Computed values

compound; space group; theory; remark; result
LuCuO2; #166; hybrid DFT (HSE06); -; calculated band gap 3.9 eV
LaFClI; R3m; HSE06+D3(BJ); -; energy of formation -3.1 eV/atom
Sc4Pt4Bi3Sb; #215; r2SCANh; doubtful: it includes the strain energy of another functional's geometry; energy of mixing from ScPtSb and ScPtBi in the F-43m structure 2.149 meV/atom
Ba4ZnO5; #79; hybrid DFT (HSE06); -; energy of formation -2.2 eV/atom
In2S2Se; #44; HLE16; -; mean electron mass 0.34 m_e
Sn3SeS5; R3; HSE06+D3(BJ); -; calculated band gap 2.0 eV
MgZnGeSe4; I-4; DFT-PBEsol; -; mean electron mass 0.22 m_e
InAl3NSb3; #160; hybrid DFT (HSE06); -; volume 26 Å³/atom